Calculated properties

| Compound | Space group | Case | Theory | Remark | Defect formation enthalpy ΔHf [eV] |
|---|---|---|---|---|---|
| Mg3Cd2ZnSe6 | P3m1 | neutral Cd vacancy (site 1 of 2), 48-atom cell, from the pure elements | mBEEF | doubtful: it includes the strain energy of another functional's geometry | 3.74 |
| trigonal PtS₁₀Sn₂Zr₂ | #156 | neutral S monovacancy (V_S) (site 7 of 10), pure-element reservoirs, 45-atom supercell | optB88-vdW | - | 1.68 |